DFT results

ZnO (Pnma), (001) surface, 7.8 Å film | DFT-r2SCAN | surface formation energy: 0.6 J/m²
Ti4MoIr3 (I4/mmm), (100) surface, 10.9 Å film | r²SCAN+SOC (remark: doubtful: it includes the strain energy of another functional's geometry) | surface formation energy: 2.4 J/m²
Sc2Pt5Zn (Pbam), (100) face, 13.9 Å thick film | MACE-MPA-0 (machine-learned potential) | surface formation energy: 1.8 J/m²
Hf6MnZn5 (Immm), (001) surface, 20.5 Å film | HISS (remark: doubtful: it includes the strain energy of another functional's geometry) | surface formation energy: 2.0 J/m²
Ru2NiCu (P4/mmm), (110) surface, 3.6 Å film | SevenNet-l3i5 (machine-learned potential) | surface formation energy: 1.6 J/m²
In2TeS4 (I4/m), (100) face, 3.6 Å thick film | WC (remark: doubtful: it includes the strain energy of another functional's geometry) | surface formation energy: 0.5 J/m²
ScNb2Si2 (P4/mbm), (100) face, 13.7 Å thick film | r²SCAN+D3(BJ)-ATM | surface formation energy: 2.9 J/m²
SrZnGa (P6_3/mmc), (11-20) face, 9.1 Å thick film | r²SCAN+SOC (remark: doubtful: it includes the strain energy of another functional's geometry) | surface formation energy: 0.9 J/m²
CaYPt2 (Amm2), (110) face, 10.0 Å thick film | PET-OMAD-S (machine-learned potential) | surface formation energy: 0.9 J/m²
Ti2PtAl3 (P6_3/mmc), (10-10) face, 4.5 Å thick film | MACE-MPA-0 (machine-learned potential) | surface formation energy: 1.6 J/m²
Pb3Sn3S2Se4 (P-3m1), (10-10) face, 3.6 Å thick film | r²SCAN+rVV10 (remark: doubtful: it includes the strain energy of another functional's geometry) | surface formation energy: 0.6 J/m²
TlAt (Fm-3m), (001) surface, 3.5 Å film | DFT-r2SCAN | surface formation energy: 0.1 J/m²
MnNiGe (Pnma), (001) surface, 3.5 Å film | PET-OMat-S (machine-learned potential) | surface formation energy: 1.5 J/m²
zinc metagermanate ilmenite, (10-11) face, 8.2 Å thick film | DFT-PBEsol | surface formation energy: 1.4 J/m²
Mg4La2PtPd (Amm2), (010) face, 8.5 Å thick film | DFT-PBEsol | surface formation energy: 1.1 J/m²
Na2AgCl3 (I4/mmm), (110) face, 11.1 Å thick film | PET-MAD-S 1.6 (machine-learned potential) | surface formation energy: 0.2 J/m²
L10 PtHg, (110) face, 16.8 Å thick film | DFT-PBEsol | surface formation energy: 1.1 J/m²
Ba2Ag (I4/mmm), (101) face, 11.7 Å thick film | DFT-r2SCAN | surface formation energy: 0.5 J/m²
Zr5In3 (Fmmm), (110) surface, 12.7 Å film | HSE12 (remark: doubtful: it includes the strain energy of another functional's geometry) | surface formation energy: 1.5 J/m²
ScSb (scandium monoantimonide) (P6_3/mmc), (11-20) face, 8.2 Å thick film | mBEEF (remark: doubtful: it includes the strain energy of another functional's geometry) | surface formation energy: 1.0 J/m²
Mg3RhCu2 (P4/mmm), (110) face, 8.9 Å thick film | rev-vdW-DF2 (remark: doubtful: it includes the strain energy of another functional's geometry) | surface formation energy: 1.3 J/m²
Mg2Zn3S3Te2 (R3m), (11-20) surface, 6.1 Å film | r²SCAN+SOC (remark: doubtful: it includes the strain energy of another functional's geometry) | surface formation energy: 0.4 J/m²
Ir3Rh5 (P4/mmm), (110) face, 7.6 Å thick film | optB88-vdW (remark: doubtful: it includes the strain energy of another functional's geometry) | surface formation energy: 2.9 J/m²
Rh4Pd (Immm), (001) face, 20.2 Å thick film | PET-OMat-S (machine-learned potential) | surface formation energy: 2.3 J/m²
Hf2Fe3Sn (P6_3/mmc), (10-10) face, 4.4 Å thick film | MS-B86bl (remark: doubtful: it includes the strain energy of another functional's geometry) | surface formation energy: 2.3 J/m²
ScIn3GaN5 (Imm2), (100) surface, 6.9 Å film | r²SCAN+D3(BJ)-ATM (remark: doubtful: the cells may differ in a second way, such as a distortion that only some of them made, so their differences needn't come from the stated change) | surface formation energy: 1.6 J/m²
AgZn4 (C2/m), (100) face, 11.8 Å thick film | DFT-PBEsol | surface formation energy: 0.9 J/m²
Sc2Hf2N3 (C2/m), (110) surface, 9.1 Å film | DFT-HSE06 (remark: doubtful: it includes the strain energy of another functional's geometry) | surface formation energy: 2.5 J/m²
Li3AlGa2O6 (Cm), (010) surface, 9.2 Å film | MACE-MPA-0 (machine-learned potential) | surface formation energy: 0.7 J/m²
RuNbO4 (P-421m), (100) surface, 9.6 Å film | MACE-MPA-0 (machine-learned potential) | surface formation energy: 1.0 J/m²
Ti2CoIn (C2/m), (100) face, 6.2 Å thick film | PET-OMat-S (machine-learned potential) | surface formation energy: 1.5 J/m²
CdHgSSe (Pmn21), (100) surface, 10.6 Å film | TPSS (remark: doubtful: it includes the strain energy of another functional's geometry) | surface formation energy: 0.2 J/m²